With hybrid DFT (HSE06), we obtain for the Sc_{Hf}–W_{Hf} complex in ordered Hf0.5Zr0.5O2 (space group Pc, #7) (polar orthorhombic phase, Hf and Zr in alternate (001) planes, charge 0, spin 1/2, about C1 symmetry, nucleus: Zr with 7 O at 2.03 to 2.25 Å, 3.47 Å from the atom with the most spin) a Voronoi spin population of the atom of 0.003 electrons, a site-projected net spin of s character (PAW sphere) of 0.002 electrons and an integrated d spin density inside the atomic PAW sphere of 0.002 electrons.
With PBEsol ΔSCF on r2SCAN+rVV10 geometries, we obtain for a Cl atom (bonded to Zr; one of 2 alike) of intact adsorbed ZrCl4 on clean GaAs(110) (adsorbed at an areal density of 0.74/nm²) (remark: its lab check passed, but had no case like this) a BE(Cl 2p3/2) relative to E_vac of the surface prior to adsorption (single-line experimental calibration) of 203.70 eV.
With r2SCAN-D4/SMD//B3LYP-D4, we obtain for the aqueous Sn(OH)-OSnOH + H2O2 reaction (Sn–O cleaved, etchant O–O bond preserved, SnO cluster model) (3 further explicit waters, etchant at 1 mol/L, a second alternative to the lowest path found, a path on which the metal first binds the new group) (remark: this method missed its lab check; the metal has fewer neighbors than in many solids, so may react far more easily than its film; the metal may hold too few waters; ωB97M-V's barriers on metals are below measured ones; forms with a further bridge, which can be much lower, were left out) a ΔG‡ at 25 °C (maximum rise in G from the reactants or any prior minimum) of 42.0 kJ/mol.
With ωB97M-V//ωB97X-D3(BJ), we obtain for SiF(OCH3)3 + HF → SiF2(OCH3)2 + CH3OH (gas-phase protonolysis) (remark: this method missed its lab check on activation energies) an activation enthalpy ΔH‡ at 298 K for the singlet pathway from isolated reactants of 44.7 kJ/mol.
Calculations on the N_{O}–Zn_{Al} complex in corundum (Al2O3) (lowest-energy configuration for each charge state) with DD-r2SCAN (remark: the supercell may bias an open shell's anisotropy; not checked against measurements) yield a minimum principal component of the elastic dipole tensor for q = 0 (positive = expansive) of 9.5 eV, a P2 (q = 0), elastic dipole tensor eigenvalue with P1 ≤ P2 ≤ P3 (positive for expansion) of 11.7 eV and a largest principal value of the elastic dipole tensor in charge state 0 (positive for lattice expansion) of 19.4 eV.
Calculations on a surface Zn atom (bonded to 4 O; 2.5 Å below the adsorbate-free surface's top heavy atom; one of 2 alike) beside the adsorbed product of the step O-InCl2* + H2O → O-InCl(OH)* + HCl (earlier: InCl3 monomer binds at O-H and loses Cl as HCl) on amorphous InGaZnO4 with 6.9 OH per nm² (coverage 0.86 per nm²) with PBEsol ΔSCF on r2SCAN+rVV10 geometries (remark: its lab check passed, but had no case like this; one small patch, and a learned potential made the glass; the surface is metastable, as it has a lower form; its calibration, in a metal, may not carry over; the product may have lower forms) yield a BE(Zn 2p3/2) relative to E_vac of the surface prior to adsorption (single-line experimental calibration) of 1025.63 eV.
Calculations on MoF6 on a GaN(0001) slab with OH on three out of four top Ga atoms and H2O on the others (molecular adsorption, coverage 0.95 nm⁻²) with r2SCAN+rVV10 (remark: partly dissociated, with a bond stretched by over 18%; the slab has an unscreened polarization field; the surface is metastable, as it has a lower form; at best metastable, as a reacted form is lower in r2SCAN+rVV10; a bond of the surface opens) yield a total Bader charge summed over the adsorbate atoms, net of nuclear charge of -0.73 e and a vacuum level shift upon adsorption of 0.90 eV.
Calculations on the pre-reactive complex for the protonolysis reaction ScBr2I + HI → ScBrI2 + HBr in the gas phase (spin-zero state) with PBE0-D3(BJ)//ωB97X-D3(BJ) (remark: not checked against measurements) yield an enthalpy at 298 K with respect to the infinitely separated reactants of -60.3 kJ/mol.
With PBEsol on HSE06 geometries, we obtain for the Pt_{Si}–Sb_{Si} complex in diamond cubic Si (charge 0, spin 1/2, about Cs symmetry, nucleus: Si with 3 Si at 2.33 to 2.35 Å and 1 Sb at 2.53 Å, 4.07 Å from the atom with the most spin) (remark: the isotropic part lacks core polarization) a Si-29 contact hyperfine constant of -11.7 MHz and a ²⁹Si anisotropic hyperfine parameter b (with A∥ = a + 2b) of -3.57 MHz.
Calculations on an O atom (of a hydroxyl; neighbours Zn at 2.00 Å (which has 4 O), Zn at 2.04 Å (4 O), In at 2.46 Å (6 O); H at 0.995 Å; 1.0 Å from the defect) at interstitial H (charge +1; as a hydroxyl; nearest metals Zn at 2.5 Å, Zn at 2.5 Å, Zn at 2.6 Å, In at 2.7 Å and In at 3.2 Å) in amorphous In-Ga-Zn-O (In:Ga:Zn = 2:1:3) with HSE06 ΔSCF on r2SCAN geometries (remark: a learned potential made the glass; includes a lasting rearrangement of the glass; without the cell's charged background, about 0.2 eV higher per unit of positive charge) yield an O 1s BE shift vs. mean O BE of the defect-free film of 1.69 eV.
Calculations on the reaction O-H* + SnI4 → O-SnI3* + HI (first ligand exchange) on monoclinic HfO2(-111) hydroxylated to 2.3 terminal OH/nm² and 2.3 bridging OH/nm² (simulation cell of area 1.31 nm²) with r2SCAN+rVV10 (remark: this method missed its lab check on barriers) yield an activation barrier from an intermediate of 1.01 eV, an energy of the activated complex with the isolated reactants taken as zero of -0.87 eV, an activation energy of the back reaction from an intermediate of 0.92 eV and an overall energy barrier including desorption (largest rise from any state to a subsequent one) of 1.61 eV.
With ωB97X-D3(BJ), we obtain for the pre-reactive complex for the protonolysis reaction Ta(CH3)2Cl2I + HI → Ta(CH3)Cl2I2 + CH4 in the gas phase (spin-zero state) a hydrogen–carbon distance for the bond that the reaction forms of 3.59 angstrom and a Mayer bond order for the hydrogen–carbon bond established in the course of the reaction of 0.00.
Calculations on an O atom (bonded to 3 Ga; 2.92 Å from the defect) at an O vacancy holding one H (charge +1; as H on metal; the missing O was bonded to 3 Ga; nearest metals Ga at 1.7 Å, Ga at 2.1 Å, Ga at 2.2 Å, Ga at 3.4 Å and Ga at 3.6 Å) in amorphous In-Ga oxide (In:Ga = 1:5) with DFT (r2SCAN) (remark: not checked against measurements; a learned potential made the glass; the structure isn't a minimum in HSE06; without the cell's charged background, about 0.2 eV higher per unit of positive charge; with the core hole its sign may differ) yield an O 1s BE shift (initial state only) vs. mean O BE of the defect-free film of -0.06 eV and an initial-state contribution to the O 1s binding energy shift, referenced to the same atom with no defect present of 0.16 eV.
With HSE06 on r2SCAN+rVV10 geometries, we obtain for Tb-doped m-HfO2 (P21/c), 6.25 cat% Tb, with 1.56% compensating O vacancies (fully relaxed, single Hf30Tb2O63 SQS) (remark: not checked against measurements; 4f levels left out) a calculated band-gap energy (counting any defect levels) of 5.41 eV.
With LC-ωPBE-D3(BJ)/SMD//B3LYP-D4, we obtain for the oxidative attack of H2O2 on the Ge–Si bond of the Ge(SiH3)2(OH)–SiH3 cluster model of SiGe in water (3 extra explicit H2O, [etchant] = 1 M, multistep oxidation pathway) (remark: this method missed its lab check; ωB97M-V's barriers for Ge and SiGe are far above those from measured etch rates) a ΔG‡ at 25 °C (maximum rise in G from the reactants or any prior minimum) of 119.3 kJ/mol and a log10 of the Eyring rate constant per bond (s⁻¹) at 25 °C and 1 M etchant of -8.1.
With DFT (r2SCAN), we obtain for substitutionally Ce-doped MgZnO2 (Pmc21, 6.25% of Mg sites, 1.3×10²¹ cm⁻³) (non-SOC calculation, ordered alloy host at its undoped r2SCAN lattice constants, periodic neutral impurity array) (remark: not checked against measurements; dopant states pin the Fermi level, so the carrier count is an estimate) a mean energy of the second-lowest majority-spin Ce f level in the conduction band (above the valence band edge) of 4.86 eV, a bottom of the second-lowest majority-spin Ce f level in the conduction band (above the valence band edge) of 4.30 eV, a top of the second-lowest majority-spin Ce f level in the conduction band (above the valence band edge) of 5.68 eV, a filling of the second-lowest majority-spin Ce f level in the conduction band of 0.0 % and a share on Ce of the second-lowest majority-spin Ce f level in the conduction band of 85 %.